Calculated properties

* hexagonal close-packed Os: r²SCAN basal-plane ρλ 6.480 10⁻¹⁶ Ω m², ρ × λ parallel to the c axis 4.341 10⁻¹⁶ Ω m²
* trigonal RuCuAg in #156: GGA-PBEsol basal-plane ρλ 5.736 10⁻¹⁶ Ω m², ρ × λ parallel to the c axis 10.44 10⁻¹⁶ Ω m²
* rhombohedral MoTiN in #160: GGA-PBE basal-plane ρλ 11.60 10⁻¹⁶ Ω m², ρ × λ parallel to the c axis 11.27 10⁻¹⁶ Ω m²
* trigonal AlAg in #156: GGA-PBEsol basal-plane ρλ 10.38 10⁻¹⁶ Ω m², ρ × λ parallel to the c axis 12.73 10⁻¹⁶ Ω m²
* 3R-TaSe2, started as R3m (form 1): PBE+D3(BJ) basal-plane ρλ 11.97 10⁻¹⁶ Ω m², ρ × λ parallel to the c axis 120.4 10⁻¹⁶ Ω m², total energy per atom referenced to the 2H (trigonal prismatic) polymorph -5.43 meV per atom
* delta-CuTi: GGA-PBE basal-plane ρλ 4.803 10⁻¹⁶ Ω m², ρ × λ parallel to the c axis 7.334 10⁻¹⁶ Ω m²
* tetragonal PdTa in #129: GGA-PBE basal-plane ρλ 9.973 10⁻¹⁶ Ω m², ρ × λ parallel to the c axis 19.06 10⁻¹⁶ Ω m²
* PdFeCo in I4mm, on the lattice of MnFeCo: GGA-PBE basal-plane ρλ 5.511 10⁻¹⁶ Ω m², ρ × λ parallel to the c axis 9.758 10⁻¹⁶ Ω m²
* CuAl3 in I4/mmm, on the lattice of AgAl3: GGA-PBEsol basal-plane ρλ 6.313 10⁻¹⁶ Ω m², ρ × λ parallel to the c axis 6.990 10⁻¹⁶ Ω m²
* tetragonal TaTiGe2 in #123: GGA-PBE basal-plane ρλ 7.198 10⁻¹⁶ Ω m², ρ × λ parallel to the c axis 9.536 10⁻¹⁶ Ω m²
* beta-Sn in #141: GGA-PBEsol basal-plane ρλ 7.760 10⁻¹⁶ Ω m², ρ × λ parallel to the c axis 9.223 10⁻¹⁶ Ω m²
* tetragonal TiS in #129: GGA-PBE basal-plane ρλ 7.061 10⁻¹⁶ Ω m², ρ × λ parallel to the c axis 92.58 10⁻¹⁶ Ω m²
* tetragonal TiNbC2 in #123, on the lattice of HfTiC2: GGA-PBE basal-plane ρλ 10.27 10⁻¹⁶ Ω m², ρ × λ parallel to the c axis 9.836 10⁻¹⁶ Ω m²
* alpha-Ti: GGA-PBEsol basal-plane ρλ 12.23 10⁻¹⁶ Ω m², ρ × λ parallel to the c axis 9.691 10⁻¹⁶ Ω m²
* WSiC2 in R3m: DFT-LDA basal-plane ρλ 13.34 10⁻¹⁶ Ω m², ρ × λ parallel to the c axis 23.99 10⁻¹⁶ Ω m²
* hexagonal TiB2 in #191, on the lattice of HfB2: GGA-PBEsol basal-plane ρλ 23.61 10⁻¹⁶ Ω m², ρ × λ parallel to the c axis 27.26 10⁻¹⁶ Ω m²